Q: What does r2SCAN+rVV10 with HSE06 band edges give for an orthorhombic ScSi (010) contact to orthorhombic Sc2Te3 (001) (remark: this method failed a lab check: a barrier's change between two metals on one substrate)?
A: The electron barrier is 0.11 eV and the hole barrier is 0.22 eV.

Q: What does r2SCAN+rVV10 give for orthorhombic Cu3Ge (100) with a hexagonal La10Si8O3 (10-10) overlayer?
A: The work of separation is 1.97 J/m², the shortest distance across is 2.40 Å and the contact potential is -1.85 eV.

Task: estimate the r2SCAN result for a TaSi2/Si (110) Schottky contact, with interfacial Ga.
Answer: interface energy 1.54 J/m²

Q: What does r2SCAN+rVV10 give for rhombohedral InSe (0001) with a cubic YSe (100) overlayer?
A: The shortest distance across is 2.82 Å and the interface dipole is -2.05 eV.

Q: What does r2SCAN with HSE06 band edges give for a Zr2Si/GaAs (110) Schottky contact (remark: this method failed its lab check)?
A: The electron barrier is 0.42 eV and the hole barrier is 0.80 eV.

Task: estimate the r2SCAN+rVV10 result for GdFeO3-type SrRuO3 (100) with an orthorhombic LaScO3 (100) overlayer (remark: this method missed its lab check).
Answer: electronic permittivity of the film along the normal 4.65

Task: estimate the r2SCAN result for N in place of Si at the interface of TiSi(101) on Si(001) (1.69×10¹⁴ per cm²) (remark: another sort of site lies lower; a lone dopant may differ; an idealized interface; this method failed its lab check).
Answer: electron barrier 0.51 eV and hole barrier 0.27 eV

Q: What does r2SCAN with HSE06 band edges give for NiAs on Ge(111) (remark: this method failed its lab check)?
A: The electron barrier is 0.59 eV and the hole barrier is 0.06 eV.

Q: What does r2SCAN+rVV10 give for cubic Cs2TeBr6 (100) with a defect chalcopyrite ZnAl2Se4 (100) overlayer?
A: The work of separation is 0.10 J/m², the shortest distance across is 3.62 Å and the interface dipole is 0.09 eV.

Q: What does r2SCAN give for AgGa on amorphous ZrO2 (remark: a learned potential made the glass)?
A: The work function of the parted electrode is 4.179 eV and the unrelaxed work of separation is 0.758 J/m².

Q: What does r2SCAN give for a Zr/GaN (000-1) Schottky contact?
A: The interface energy is -3.89 J/m².

Q: What does r2SCAN with HSE06 band edges give for largely disordered LaRu in contact with Al2O3, with 2 O/nm² at the interface (remark: a learned potential made the glass; doubtful)?
A: The hole barrier is 5.213 eV.

Task: estimate the r2SCAN+rVV10 result for wurtzite-derived Mg2PN3 (100) with a cubic TiW (100) [bcc (100)] overlayer (remark: this method failed a lab check: work of separation).
Answer: work of separation 2.24 J/m²

Task: estimate the r2SCAN+rVV10 result for NiSi2 (111)/Bi2Te3 monolayer.
Answer: unrelaxed work of separation 0.451 J/m², spacing 2.721 Å, work function of the contact 4.643 eV and change of vacuum level on adding the sheet -0.253 eV

Task: estimate the r2SCAN+rVV10 with HSE06 band edges result for ZrSe2 on HfSe2 (remark: this method failed a lab check: barrier for holes).
Answer: hole barrier from the lower sheet into the upper 0.097 eV

Q: What does r2SCAN with hybrid band edges give for amorphous Si0.6Zn0.4O1.6 on 4H-SiC (remark: a learned potential made the glass; this method failed a lab check: barrier for electrons)?
A: The electron barrier is 1.007 eV.